Calculated properties

Crystal  Case  Functional  Remark  Result
SnS-structured monolayer SnSe  zigzag-direction strain of -2%, laterally clamped, geometry optimization from a polar state  r²SCAN  not checked against measurements  armchair lattice constant 4.609 Å; zigzag lattice parameter azz 4.075 Å; separation of the two outermost atomic planes 2.96 Å; polar shift of the metal sublattice along the armchair direction 0.428 Å; in-plane electric polarisation (P_2D) 358 pC/m; effective charge from the dipole moment per metal atom divided by its polar displacement 4.9 e
SnS-structured monolayer GeSe  zigzag-direction strain of -2%, laterally clamped, geometry optimization from a polar state  r²SCAN  not checked against measurements  armchair lattice constant 4.753 Å; zigzag lattice parameter azz 3.678 Å; separation of the two outermost atomic planes 2.62 Å; polar shift of the metal sublattice along the armchair direction 0.636 Å; σ_2D along the armchair direction (tensile > 0) -0.39 N/m; σ_2D along the zigzag direction (tensile > 0) -1.00 N/m
SnS-structured monolayer SnTe  biaxial strain ε = +1%, relaxation started from a polar configuration  r²SCAN  not checked against measurements  armchair lattice constant 4.736 Å; zigzag lattice parameter azz 4.550 Å; separation of the two outermost atomic planes 2.96 Å; polar shift of the metal sublattice along the armchair direction 0.333 Å; in-plane electric polarisation (P_2D) 284 pC/m; effective charge from the dipole moment per metal atom divided by its polar displacement 5.7 e
an SnS-type monolayer of SnS  at -2% strain along the armchair axis with the other axis held, relaxed from a polar start  GGA-PBEsol  not checked against measurements; it has no polar well  armchair lattice constant 4.006 Å; zigzag lattice parameter azz 4.045 Å; separation of the two outermost atomic planes 2.88 Å; polar shift of the metal sublattice along the armchair direction 0.004 Å; σ_2D along the armchair direction (tensile > 0) -0.61 N/m; σ_2D along the zigzag direction (tensile > 0) -0.38 N/m
SnS-structured monolayer GeS  biaxial strain ε = -1%, relaxation started from a polar configuration  GGA-PBEsol  not checked against measurements  armchair lattice constant 3.991 Å; zigzag lattice parameter azz 3.699 Å; separation of the two outermost atomic planes 2.42 Å; polar shift of the metal sublattice along the armchair direction 0.318 Å; in-plane electric polarisation (P_2D) 359 pC/m; effective charge from the dipole moment per metal atom divided by its polar displacement 5.2 e